formula & symmetry & experiment & functional & remark & result \\
\hline
monoclinic Hf$_4$Ta$_2$O$_{13}$ & C2 & - & HSE06 hybrid DFT & - & computed E$_g$ (direct) 5.16 eV; mass density 10.65 g/cm^3; energy relative to the most stable decomposition products 27 meV per atom \\
orthorhombic K$_3$VO$_4$ & Cmc2$_1$ & - & HSE06 hybrid DFT & - & computed bandgap energy 5.54 eV \\
eta-Fe$_2$C & - & Fe2C (ε): saturation moment per atom 1.15 μB & r2SCAN meta-GGA & the magnetic order is undecided & net magnetization 1.28 μB/atom \\
orthorhombic BaSm$_2$CoO$_5$ & Immm & - & HSE06 hybrid DFT & 4f levels left out & computed E$_g$ (direct) 3.08 eV \\
monoclinic Na$_3$Cu$_2$Ni$_3$O$_{10}$ & C2/m & - & r2SCAN+U & - & mass density 4.40 g/cm^3; energy relative to the most stable decomposition products 62 meV per atom \\
rhombohedral MnRuH$_2$ & R$\bar{3}$m & - & r2SCAN meta-GGA & - & maximum magnetic moment on an individual atom 3.55 μB; saturation magnetization 0.00 T; spin polarization ratio at the Fermi energy (absolute value) 0.0 %; energy of the lowest non-ferromagnetic order relative to the ferromagnetic state -127.9 meV per magnetic atom \\
hexagonal Zr$_2$AgB$_2$ & P6$_3$/mmc & - & r2SCAN meta-GGA & - & formation enthalpy -0.59 eV atom⁻¹ \\
orthorhombic HfCoGa & Pnma & - & DFT (PBE) & - & bulk modulus 150 GPa \\